Task: estimate the GAM result for orthorhombic Si2GeS6 (Fdd2) (remark: doubtful).
Answer: hole mass (harmonic mean over directions) 2.413 m_e

Task: estimate the PBEsol+D3(BJ) result for monoclinic NaSbO2 (sodium metaantimonite) (C2/c).
Answer: hole mass (harmonic mean over directions) 0.909 m_e

Task: estimate the WC result for tetragonal Tl2PtBr2Cl4 (I4/mmm).
Answer: hole mass (harmonic mean over directions) 0.954 m_e and highest zone-centre vibration of the computed cell 337.9 cm⁻¹

Q: What does mBEEF give for trigonal Sn2Sb2Te5 (P-3m1)?
A: The hole mass (harmonic mean over directions) is 0.108 m_e.

Task: estimate the DFT (PBEsol) result for Sr2Zn2Sb2O (P63/mmc).
Answer: hole mass (harmonic mean over directions) 0.128 m_e, shear modulus (Hill average) 33.22 GPa, Young's modulus (Hill average) 82.95 GPa, elastic constant C11 107.2 GPa and elastic constant C12 47.84 GPa

Q: What does r2SCAN+SOC give for AlIn3P2Sb2 (Cm)?
A: The hole mass (harmonic mean over directions) is 0.113 m_e and the energy of mixing from Al2PSb and In2PSb in the Cm structure is 6.236 meV/atom.

Task: estimate the TM result for rhombohedral KLiNb2O6 (R3) (remark: doubtful).
Answer: hole mass (harmonic mean over directions) 2.406 m_e

Task: estimate the BEEF-vdW result for monoclinic ZnCdHgAsI3 (Pm).
Answer: hole mass (harmonic mean over directions) 0.345 m_e and energy of mixing from Cd2HgAsI3 and Zn2HgAsI3 in the Pm structure -1.018 meV/atom

Q: What does optB86b-vdW+U give for monoclinic BaHfSiO5 (C2/c) (remark: doubtful)?
A: The hole mass (harmonic mean over directions) is 1.768 m_e.

Q: What does DFT (r2SCAN) give for monoclinic Cu2ZrSe3 (C2/m)?
A: The hole mass (harmonic mean over directions) is 0.505 m_e and the highest zone-centre vibration of the computed cell is 271.9 cm⁻¹.

Q: What does SOGGA give for tetragonal MgZn2S2Se (I-4m2)?
A: The hole mass (harmonic mean over directions) is 0.407 m_e, the shear modulus (Hill average) is 25.29 GPa, the Young's modulus (Hill average) is 67.54 GPa, the elastic constant C11 is 111.8 GPa and the elastic constant C12 is 35.37 GPa.

Task: estimate the r2SCAN+D4 result for orthorhombic CsCuSe (Cmcm).
Answer: hole mass (harmonic mean over directions) 0.572 m_e

Task: estimate the hybrid DFT (HSE06) result for monoclinic Mg2Y2Cu2As3P (Cm).
Answer: hole mass (harmonic mean over directions) 0.259 m_e and energy of mixing from MgYCuP2 and MgYCuAs2 in the P3m1 structure 8.348 meV/atom

Q: What does DFT (LDA) give for Sn2Ge3Se2TeS2 (Cm) (remark: doubtful: the gap is so narrow that the bands may be inverted)?
A: The hole mass (harmonic mean over directions) is 0.164 m_e.

Task: estimate the DFT (r2SCAN) result for monoclinic SrY2Te4 (P2/m).
Answer: hole mass (harmonic mean over directions) 0.374 m_e

Q: What does LAK give for monoclinic SnZrGe2O7 (C2) (remark: doubtful)?
A: The hole mass (harmonic mean over directions) is 2.117 m_e.